Simulation summary

β-Si₃N₄, O substitutional on N (ON), at the N site with 3 Si neighbors (average distance 1.74 Å), spin moment 1 μB in the -2 charge state and 0 μB in the -3 charge state, with the -2 charge state in a metastable structure
functional: r2SCAN meta-GGA
remark: it has rearranged away from the named sites; one charge is never the lowest (negative U); such values missed their lab check
Franck–Condon relaxation energy in charge state -2 after a vertical transition from charge state -3: 0.91 eV
Huang-Rhys parameter for charge state -2, from the relaxed geometry of charge state -3: 15
effective phonon frequency ħΩ for charge state -2 in the -2/-3 configuration coordinate diagram: 53 meV
Franck–Condon relaxation energy in charge state -3 after a vertical transition from charge state -2: 0.94 eV
Huang-Rhys parameter for charge state -3, from the relaxed geometry of charge state -2: 14
effective phonon frequency ħΩ for charge state -3 in the -2/-3 configuration coordinate diagram: 58 meV

wurtzite GaN (P6₃mc), Cd–vacancy complex (CdGa–VN), total magnetization (μB): 1 for q = +1, 0 for q = 0
functional: DD-r²SCAN
remark: one charge is never the lowest (negative U); such values missed their lab check
Franck–Condon relaxation energy in charge state +1 after a vertical transition from charge state 0: 0.73 eV
Huang-Rhys parameter for charge state +1, from the relaxed geometry of charge state 0: 32
effective phonon frequency ħΩ for charge state +1 in the +1/0 configuration coordinate diagram: 19 meV
Franck–Condon relaxation energy in charge state 0 after a vertical transition from charge state +1: 0.88 eV
Huang-Rhys parameter for charge state 0, from the relaxed geometry of charge state +1: 33
effective phonon frequency ħΩ for charge state 0 in the +1/0 configuration coordinate diagram: 24 meV